First-principles data

PBE0@PBE predicts that GaAlS3 in Cc (-1.5% biaxial strain in the (001) plane) has a calculated Eg^dir of 4.120 eV. PET-OMAD-S (machine-learned potential) gives Ge2Sb2Te5 in Cm an atomic volume of 29.8 Å³ per atom. PBE gives Mo a DOS within ~0.2 eV of EF of 0.636 states/eV per atom, a VRH shear modulus G of 117.5 GPa, an aggregate Young's modulus Y (VRH) of 305.8 GPa, an elastic stiffness constant C11 of 454.1 GPa, an elastic stiffness constant C12 of 158.5 GPa and an elastic stiffness constant C44 of 100.7 GPa. Experiment gives Mo (Im-3m) a shear modulus of 123 GPa (treated as isotropic solid), a Young's modulus of 317 GPa (bcc, 293 K), a C11 of 460 GPa (bcc, single crystal, 298 K), a C12 of 173 GPa (bcc) and a C44 of 110 GPa (bcc). PBEsol gives Sr2HfTiO6 in P4/m (-0.5% uniaxial strain along [001]) an atomic volume of 12.7 Å³ per atom. PBEsol predicts that Zn2ZrGeO6 in R3 has a hole eff. mass (directional harmonic avg.) of 3.506 m₀. HSE06@PBE predicts that Mg2CdZnO4 in P4mm has a calculated Eg^dir of 3.184 eV. PBE predicts that HfCoNiSi2 in F222 (I-4m2 site ordering) has a lattice parameter along the a axis of 5.283 Å, a unit-cell parameter b of 5.286 Å, a lattice constant c of 9.691 Å, a crystallographic density Dx of 8.647 g/cm^3 and an average nearest-neighbor distance of 2.382 Å. PBEsol predicts that CoNiAl2 in P4/mmm has a DOS within ~0.2 eV of EF of 0.556 states/eV per atom and an average electron speed at the Fermi level of 3.823 10⁵ m/s.